Q: What does r²SCAN+rVV10 give for B2 KCl [Pm-3m, cubic]?
A: The calculated band gap is 5.88 eV.
Measurements on KCl (Fm-3m) find a band gap of 8.4 eV (direct).